First-principles data

[r2SCAN on HSE06 geometries] 4H-SiC in P63mc, point defect Fe_i, 4H polytype, charge 0, spin 1, about C3v symmetry, nucleus: C with 4 Si at 1.88 to 1.89 Å, 4.63 Å from the atom with the most spin, mean of 3 alike (remark: in a test radical the isotropic part was over 25% off the all-electron value): ¹³C isotropic hyperfine parameter a_iso = 4.80 MHz, dipolar part of the ¹³C hyperfine interaction, (A∥ − A_iso)/2 = 0.83 MHz